First-principles data

rhombohedral K₂BrCl (R3̄m) was studied in r2SCAN+rVV10, where its m*_DOS (electrons) equals 0.41 m_0, its effective density of states for electrons at T = 300 K equals 6.6e+18 per cm³, its energy of the next conduction band above the lowest one equals 1.99 eV, its effective mass of holes equals 4.0 m_0, its valence band DOS mass equals 6.4 m_0 and its Nv at 300 K equals 4e+20 per cm³.

monoclinic Y₆O₅F₈ (P2₁/c) was studied in r2SCAN, where its m*_DOS (electrons) equals 1.6 m_0, its effective density of states for electrons at T = 300 K equals 5e+19 per cm³, its energy of the next conduction band above the lowest one equals 0.00 eV, its effective mass of holes equals 2.2 m_0, its valence band DOS mass equals 4.0 m_0 and its Nv at 300 K equals 2e+20 per cm³.

monoclinic SrNiIO₆ (C2) was studied in r2SCAN, where its m*_DOS (electrons) equals 2.7 m_0, its effective density of states for electrons at T = 300 K equals 1.1e+20 per cm³, its ΔE to next CB (same spin) equals 2.30 eV, its separation between the spin-up and spin-down conduction band minima equals 1.02 eV, its effective mass of holes equals 5.6 m_0 and its valence band DOS mass equals 5.0 m_0.

Within r2SCAN+rVV10, monoclinic RbCrP₂Se₂S₅ (C2) is found to have a m*_DOS (electrons) of 6.9 m_0, an effective density of states for electrons at T = 300 K of 4.6e+20 per cm³, a ΔE to next CB (same spin) of 0.00 eV, an effective mass of holes of 1.8 m_0, a valence band DOS mass of 4.8 m_0 and a Nv at 300 K of 2.6e+20 per cm³.

Within r2SCAN, rhombohedral actinium rhodium hydride (AcRhH₆) (R3̄m) is found to have a m*_DOS (electrons) of 1.9 m_0, an effective density of states for electrons at T = 300 K of 6.4e+19 per cm³, an energy of the next conduction band above the lowest one of 3.02 eV, an effective mass of holes of 0.69 m_0, a valence band DOS mass of 1.2 m_0 and a Nv at 300 K of 3.4e+19 per cm³.

YTcO4Br (C2/m) was studied in r2SCAN, where its m*_DOS (electrons) equals 3.2 m_0, its effective density of states for electrons at T = 300 K equals 1.4e+20 per cm³, its ΔE to next CB (same spin) equals 0.19 eV, its effective mass of holes equals 34 m_0, its valence band DOS mass equals 13 m_0 and its Nv at 300 K equals 1.2e+21 per cm³.

triclinic calcium tin sulfide (CaSn₂S₅) (P1̄) was studied in r2SCAN+rVV10, where its m*_DOS (electrons) equals 0.33 m_0, its effective density of states for electrons at T = 300 K equals 4.7e+18 per cm³, its energy of the next conduction band above the lowest one equals 0.84 eV, its effective mass of holes equals 0.95 m_0, its valence band DOS mass equals 3.2 m_0 and its Nv at 300 K equals 1.4e+20 per cm³.

triclinic silver niobium sulfide (Ag₇NbS₆) (P1) was studied in r2SCAN, where its m*_DOS (electrons) equals 0.26 m_0, its effective density of states for electrons at T = 300 K equals 3.4e+18 per cm³, its energy of the next conduction band above the lowest one equals 0.37 eV, its effective mass of holes equals 0.86 m_0, its valence band DOS mass equals 1.5 m_0 and its Nv at 300 K equals 4.6e+19 per cm³.

Within r2SCAN+rVV10, monoclinic rubidium sodium zinc telluride (RbNaZnTe₂) (C2/c) is found to have a m*_DOS (electrons) of 0.22 m_0, an effective density of states for electrons at T = 300 K of 2.5e+18 per cm³, an energy of the next conduction band above the lowest one of 0.43 eV, an effective mass of holes of 1.4 m_0, a valence band DOS mass of 1.9 m_0 and a Nv at 300 K of 6.7e+19 per cm³.

Within r2SCAN, Cs2(UO2)2(SeO4)3 (P-421m) is found to have a m*_DOS (electrons) of 28 m_0, an effective density of states for electrons at T = 300 K of 3.8e+21 per cm³, an energy of the next conduction band above the lowest one of 0.00 eV, an effective mass of holes of 32 m_0, a valence band DOS mass of 18 m_0 and a Nv at 300 K of 2e+21 per cm³.

cubic hafnium sulfide (HfS₂) (Fd3̄m) was studied in r2SCAN, where its m*_DOS (electrons) equals 0.57 m_0, its effective density of states for electrons at T = 300 K equals 1.1e+19 per cm³, its energy of the next conduction band above the lowest one equals 0.00 eV, its effective mass of holes equals 0.94 m_0, its valence band DOS mass equals 2.1 m_0 and its Nv at 300 K equals 7.9e+19 per cm³.

monoclinic C₁₂H₂₈B₁₀Si₂ (C2/m) was studied in r2SCAN+rVV10, where its m*_DOS (electrons) equals 5.7 m_0, its effective density of states for electrons at T = 300 K equals 3.4e+20 per cm³, its energy of the next conduction band above the lowest one equals 0.01 eV, its effective mass of holes equals 4.0 m_0, its valence band DOS mass equals 5.1 m_0 and its Nv at 300 K equals 2.9e+20 per cm³.

SrLuIO6 (P-31c) was studied in r2SCAN, where its m*_DOS (electrons) equals 0.66 m_0, its effective density of states for electrons at T = 300 K equals 1.4e+19 per cm³, its energy of the next conduction band above the lowest one equals 0.37 eV, its effective mass of holes equals 5.0 m_0, its valence band DOS mass equals 7.9 m_0 and its Nv at 300 K equals 5.6e+20 per cm³.

Within r2SCAN+rVV10, triclinic C₁₈H₂₂CoN₄O₁₆ (P1̄) is found to have a m*_DOS (electrons) of 6.3 m_0, an effective density of states for electrons at T = 300 K of 3.9e+20 per cm³, a ΔE to next CB (same spin) of 0.02 eV, a separation between the spin-up and spin-down conduction band minima of 0.00 eV, a valence band DOS mass of 10 m_0 and a Nv at 300 K of 8.2e+20 per cm³.

rhombohedral SrNi(SO₄)₂ (R3̄) was studied in r2SCAN+U, where its m*_DOS (electrons) equals 31 m_0, its effective density of states for electrons at T = 300 K equals 4.2e+21 per cm³, its ΔE to next CB (same spin) equals 0.00 eV, its separation between the spin-up and spin-down conduction band minima equals 1.87 eV, its effective mass of holes equals 3.3 m_0 and its valence band DOS mass equals 7.1 m_0.

Within r2SCAN+rVV10, SrLaCuTeSe2 (Cmcm) is found to have a m*_DOS (electrons) of 0.91 m_0, an effective density of states for electrons at T = 300 K of 2.2e+19 per cm³, an energy of the next conduction band above the lowest one of 0.24 eV, an effective mass of holes of 0.74 m_0, a valence band DOS mass of 1.7 m_0 and a Nv at 300 K of 5.3e+19 per cm³.